Computed values

At the SevenNet-0 (machine-learned potential) level, Ti2MoN3 in P-3m1 shows a shear modulus (Hill average) of 90.93 GPa, a Young's modulus (Hill average) of 247.1 GPa, an elastic constant C11 of 406.6 GPa, an elastic constant C12 of 210.9 GPa, an elastic constant C13 of 249.6 GPa and an elastic constant C33 of 390.1 GPa. According to PET-OMat-S (machine-learned potential), InPb in Pm3̄m, no. 221 has a shear modulus (Hill average) of 6.30 GPa, a Young's modulus (Hill average) of 17.86 GPa, an elastic constant C11 of 37.30 GPa, an elastic constant C12 of 35.09 GPa, an elastic constant C44 of 16.09 GPa and a Poisson's ratio (Hill average) of 0.417. At the DFT-PBEsol level, Sr₂CaF₆ in Immm, no. 71 shows a shear modulus (Hill average) of 35.49 GPa and a Young's modulus (Hill average) of 92.26 GPa. At the PET-MAD-S 1.6 (machine-learned potential) level, Zn3SSeTe in P3m1 shows a shear modulus (Hill average) of 29.41 GPa, a Young's modulus (Hill average) of 75.64 GPa, an elastic constant C11 of 103.5 GPa, an elastic constant C12 of 38.15 GPa, an elastic constant C13 of 33.17 GPa and an elastic constant C33 of 114.0 GPa. According to MACE-MPA-0 (machine-learned potential), LiBiHf₂O₆ in Fm3̄m, no. 225 has a shear modulus (Hill average) of 68.87 GPa, a Young's modulus (Hill average) of 182.3 GPa, an elastic constant C11 of 328.3 GPa, an elastic constant C12 of 93.76 GPa, an elastic constant C44 of 47.49 GPa and a Poisson's ratio (Hill average) of 0.323. At the PET-MAD-S 1.6 (machine-learned potential) level, InGaAlAs₃ in P3m1, no. 156 shows a shear modulus (Hill average) of 34.16 GPa, a Young's modulus (Hill average) of 86.53 GPa, an elastic constant C11 of 111.8 GPa, an elastic constant C12 of 38.96 GPa, an elastic constant C13 of 31.64 GPa and an elastic constant C33 of 128.3 GPa. According to SevenNet-l3i5+D3(BJ) (machine-learned potential), Cs₃MgCl₅ in I4/mcm, no. 140 has a shear modulus (Hill average) of 7.44 GPa, a Young's modulus (Hill average) of 18.83 GPa, an elastic constant C11 of 20.76 GPa, an elastic constant C12 of 8.36 GPa, an elastic constant C13 of 10.33 GPa and an elastic constant C33 of 20.65 GPa. At the PET-MAD-S 1.6+D3(BJ) (machine-learned potential) level, ordered RbTa₀.₅Nb₀.₅S₃ in Fm3̄m, no. 225 shows a shear modulus (Hill average) of 47.91 GPa, a Young's modulus (Hill average) of 120.5 GPa, an elastic constant C11 of 170.2 GPa, an elastic constant C12 of 39.50 GPa and an elastic constant C44 of 38.84 GPa. At the PET-OMAD-S (machine-learned potential) level, Hf₃Ge₃N₈ in R3̄m, no. 166 shows a shear modulus (Hill average) of 123.2 GPa, a Young's modulus (Hill average) of 310.6 GPa, an elastic constant C11 of 394.9 GPa, an elastic constant C12 of 125.7 GPa, an elastic constant C13 of 115.7 GPa and an elastic constant C33 of 440.1 GPa. At the PBE+D3 level, selenium (Se) in P3₁21, no. 152 shows a shear modulus (Hill average) of 13.77 GPa, a Young's modulus (Hill average) of 33.47 GPa, an elastic constant C11 of 23.29 GPa, an elastic constant C12 of 6.51 GPa and an elastic constant C13 of 18.28 GPa. Experimentally, Se (amorphous) has a Young's modulus of 10 GPa. Experimentally, Se (gray, P3121) has a shear modulus of 6.46 GPa. At the MACE-MPA-0 (machine-learned potential) level, Na₂TiO₃ in Immm, no. 71 shows a shear modulus (Hill average) of 77.30 GPa, a Young's modulus (Hill average) of 188.8 GPa, a Poisson's ratio (Hill average) of 0.221, a longitudinal speed of sound in a polycrystal of 7.774 km/s, a transverse speed of sound in a polycrystal of 4.652 km/s and an elastic Debye temperature of 689.3 K. According to MACE-MPA-0 (machine-learned potential), MnMoN₂ in P6̄m2, no. 187 (remark: not the ground state) has a shear modulus (Hill average) of 169.1 GPa, a Young's modulus (Hill average) of 418.8 GPa, an elastic constant C11 of 480.9 GPa, an elastic constant C12 of 142.9 GPa, an elastic constant C13 of 133.2 GPa and an elastic constant C33 of 636.8 GPa. At the MACE-MPA-0 (machine-learned potential) level, LaNiZn₂ in Cmmm, no. 65 shows a shear modulus (Hill average) of 20.74 GPa, a Young's modulus (Hill average) of 55.78 GPa, a Poisson's ratio (Hill average) of 0.344, a longitudinal speed of sound in a polycrystal of 3.580 km/s, a transverse speed of sound in a polycrystal of 1.743 km/s and an elastic Debye temperature of 214.9 K. According to PET-OMat-S (machine-learned potential), ordered Ga₀.₇₅Al₀.₂₅As₀.₇₅Sb₀.₂₅ in P3m1, no. 156 has a shear modulus (Hill average) of 31.83 GPa, a Young's modulus (Hill average) of 79.64 GPa, an elastic constant C11 of 96.34 GPa, an elastic constant C12 of 34.01 GPa, an elastic constant C13 of 25.04 GPa and an elastic constant C33 of 119.8 GPa. At the DFT-PBEsol level, Pb3ZrTi2O9 in Pm shows a shear modulus (Hill average) of 35.84 GPa and a Young's modulus (Hill average) of 95.16 GPa. At the PET-MAD-S 1.6+D3(BJ) (machine-learned potential) level, Ga2AlSb3 in I-4m2 shows a shear modulus (Hill average) of 27.33 GPa, a Young's modulus (Hill average) of 69.71 GPa, an elastic constant C11 of 93.66 GPa, an elastic constant C12 of 21.18 GPa, an elastic constant C13 of 39.81 GPa and an elastic constant C33 of 76.31 GPa.